First-principles data

Calculations on the reaction Si-H* + aniline → Si-NHPh* + H2 on 4H-SiC(0001), with one H on each top Si atom (0.98 nm² cell) with r2SCAN+rVV10 (remark: on the hexagonally stacked one of this polytype's two terraces) yield a H-H separation at the saddle point (bond formed in the reaction) of 1.15 angstrom, a dTS(N–Si) of the bond formed in the reaction of 1.90 angstrom, a dTS(Si–H) of the bond cleaved in the reaction of 2.46 angstrom, a dTS(N–H) of the bond cleaved in the reaction of 1.15 angstrom, a lower bound on the imaginary frequency along the reaction coordinate at the transition state of 413 1/cm and a zero-point vibrational energy (ZPVE) correction to the transition-state energy vs separated reactants of -0.07 eV.